At the EAM (force field) level, Au<sub>6</sub>Pd (P4/mmm) shows an atomic volume of 17.9 A^3/atom. According to HISS, ordered FrBa<sub>0.5</sub>Sr<sub>0.5</sub>F<sub>3</sub> (Fm-3m) (-1% equibiaxial strain in (111)) has an atomic volume of 23.8 A^3/atom.